Ta diffusion along the Σ7 (21-30)[0001] symmetric tilt grain boundary in hcp Ru; DFT (PBEsol) (remark: the same calculation in r2SCAN missed its lab check); E<sub>m</sub> of the Ta–vacancy complex on Ru sites, ∥ [4-510] 3.00 eV